First-principles data

When cubic Pd7Si (space group Fm-3m) is calculated with PET-OMat-S (machine-learned potential), the compression modulus is 175 GPa.
When monoclinic Mn2Co3Pt4Ni3 (space group P2/m) (biaxially strained by +4.5% in the (001) plane, cell otherwise fixed) is calculated with DFT (r2SCAN), the magnetic moment per atom is 1.47 μB per atom.
We ran MACE-MPA-0 (machine-learned potential) on tetragonal HfTa2Mn3 (space group I4/mmm) (ordered, space group I4/mmm, 67% unlike pairs) and found that its transverse sound velocity vt of the polycrystalline aggregate is 2.842 km/s and its Debye characteristic temperature from elastic data is 384.9 K.
We ran PET-OMat-S (machine-learned potential) on Hf8Ru3Pd (space group P4/mmm) and found that its shear modulus (VRH average) is 60.64 GPa, its isotropic Young's modulus in the Voigt–Reuss–Hill (VRH) scheme is 159.5 GPa, its elastic stiffness c11 is 263.2 GPa, its elastic stiffness c12 is 83.05 GPa, its elastic stiffness c13 is 105.4 GPa and its elastic stiffness c33 is 190.6 GPa.
When SrCuO6I (space group P312) is calculated with DFT-PBEsol, the average DOS within approximately ±0.4 eV of the Fermi level is 0.555 states/eV per atom.
We ran PET-OMat-S (machine-learned potential) on orthorhombic La2AlSi (space group Amm2) (-3% (010) biaxial strain) and found that its average volume per atom is 26.4 Å³/atom.
We ran PET-OMat-S (machine-learned potential) on orthorhombic RuPt4NiAl4 (space group Amm2) and found that its average volume per atom is 14.9 Å³/atom.
We ran DFT (r2SCAN) on PtCuAl2 (space group Imm2) and found that its average volume per atom is 14.1 Å³/atom.
We ran RPA@r2SCAN on trigonal HfTaNb (space group P3m1) (remark: doubtful: it includes the strain energy of another functional's geometry) and found that its heat of formation is 0.06 eV per atom.
When monoclinic TiMoSe2Te2 (space group C2/m) is calculated with r2SCAN+D3(BJ), the average volume per atom is 23.7 Å³/atom.
When triclinic BeCu2SiTeSe3 (space group P1) (ordered, space group P1, 50% unlike pairs) is calculated with DFT (r2SCAN) (remark: doubtful: it includes the strain energy of another functional's geometry), the heat of formation is -0.30 eV per atom.
When orthorhombic Mn2Fe3Pt2Co (space group Pmm2) is calculated with DFT (r2SCAN) (remark: doubtful: it relaxed to a cell whose proportions differ from the given one's by over 8%), the heat of formation is -0.29 eV per atom.
When hexagonal ScPdGa (space group P-6m2) is calculated with PBEsol+DMFT, the max. long-lived d moment (PM state) is 0.015 μ_B, the largest instantaneous d-shell moment m_inst is 0.750 μ_B and the quasiparticle mass enhancement factor m*/mb is 1.008.
We ran r2SCAN+rVV10+SOC on triclinic C16H11BrO (space group P1) and found that its average volume per atom is 10.1 Å³/atom.
When orthorhombic TaRuCu2 (space group Pmmn) is calculated with SevenNet-l3i5 (machine-learned potential) (remark: without LO-TO splitting), the highest phonon wavenumber at q = 0 (without LO–TO splitting) is 230 cm-1.
We ran hybrid DFT (HSE06) on monoclinic PbTi3O7 (space group P21/m) ([010] axis strained by +3%, remaining dimensions unchanged) and found that its theoretical smallest valence-to-conduction band gap at the same k-point is 3.708 eV.